Formula	Method	Remark	Result	measured
Au in contact with BP(001)	r2SCAN with HSE06 band edges	this method failed a lab check: a barrier's change between two contacts on one III–V crystal; this method failed a lab check: a barrier's change between two nitrides or other such compounds on Si or Ge	n-type Schottky barrier 1.03 eV; p-type Schottky barrier 0.919 eV	Au on BP: Schottky barrier for holes 0.87 eV (300 K, p-type)
cubic CoSi$_2$(110) contact on rhombohedral Ga$_7$Te$_{10}$(01$\bar{1}$2)	r2SCAN+rVV10 with HSE06 band edges	this method failed a lab check: a barrier's change between two metals on one substrate	n-type Schottky barrier 1.05 eV; p-type Schottky barrier 0.435 eV	-
ZnO(10$\bar{1}$0) (wurtzite structure)/Ag(111) interface	r2SCAN+rVV10 with HSE06 band edges	-	n-type Schottky barrier 0.382 eV	Ag on ZnO: Schottky barrier for electrons 0.84 eV (MOCVD film, Ag-ZnO-Ag MSM detector)
Cmcm LaRh(010) on I-42d AgGaSe2(110)	r2SCAN+rVV10 with HSE06 band edges	this method failed a lab check: a barrier's change between two metals on one substrate	n-type Schottky barrier 0.0737 eV; p-type Schottky barrier 1.31 eV	-
cubic CoSi$_2$(111) contact on monoclinic LuNbO$_4$(110), fit 3	r2SCAN+rVV10 with HSE06 band edges	this method failed a lab check: a barrier's change between two metals on one substrate	n-type Schottky barrier 1.45 eV; p-type Schottky barrier 3.76 eV	-
C49 ZrSi$_2$(010) contact on pyrochlore Gd$_2$Ti$_2$O$_7$(100)	r2SCAN+rVV10 with HSE06 band edges	this method failed a lab check: a barrier's change between two metals on one substrate; 4f levels left out	n-type Schottky barrier 0.424 eV; p-type Schottky barrier 4.07 eV	-
P6/mmm ThNi2(10-11) on F-43m SiC(110)	r2SCAN+rVV10 with HSE06 band edges	this method failed a lab check: a barrier's change between two metals on one substrate	n-type Schottky barrier 0.649 eV; p-type Schottky barrier 1.58 eV	-
monoclinic Co$_2$Al$_9$(001) contact on tetragonal Ba$_2$ZnN$_2$(110)	r2SCAN+rVV10 with HSE06 band edges	this method failed a lab check: a barrier's change between two metals on one substrate	n-type Schottky barrier 0.0402 eV; p-type Schottky barrier 1.14 eV	-
cubic ScAl$_3$(111) contact on orthorhombic Ge$_2$ON$_2$(100)	r2SCAN+rVV10 with HSE06 band edges	this method failed a lab check: a barrier's change between two metals on one substrate	n-type Schottky barrier 1.21 eV; p-type Schottky barrier 3.25 eV	-
Cr(110) on YAlO3(010) (orthorhombic perovskite structure)	r2SCAN+rVV10 with HSE06 band edges	-	n-type Schottky barrier 3.34 eV	-
Cmcm NiB(111) on Pmc21 AlGaN2(010) [wurtzite (10-10)], fit 3	r2SCAN+rVV10 with HSE06 band edges	this method failed a lab check: a barrier's change between two metals on one substrate	n-type Schottky barrier 2.02 eV; p-type Schottky barrier 2.37 eV	-
Sn(100) on TiO2(110) (brookite structure)	r2SCAN+rVV10 with HSE06 band edges	-	n-type Schottky barrier 0.376 eV	-
fcc Al(111) contact on layered LiNbO$_2$(0001)	r2SCAN+rVV10 with HSE06 band edges	this method failed a lab check: a barrier's change between two metals on one substrate	n-type Schottky barrier 2.19 eV; p-type Schottky barrier 0.169 eV	-
trigonal Sc$_2$C(0001) contact on rhombohedral InSe(0001)	r2SCAN+rVV10 with HSE06 band edges	this method failed a lab check: a barrier's change between two metals on one substrate	n-type Schottky barrier 0.613 eV; p-type Schottky barrier 0.511 eV	-
cubic HfRu(110) contact on rhombohedral Ga$_7$Te$_{10}$(01$\bar{1}$2)	r2SCAN+rVV10 with HSE06 band edges	this method failed a lab check: a barrier's change between two metals on one substrate	n-type Schottky barrier 0.776 eV; p-type Schottky barrier 0.711 eV	-
Fd-3m YRh2(110) on R32 Ga7Te10(01-12)	r2SCAN+rVV10 with HSE06 band edges	this method failed a lab check: a barrier's change between two metals on one substrate	n-type Schottky barrier 1.09 eV; p-type Schottky barrier 0.395 eV	-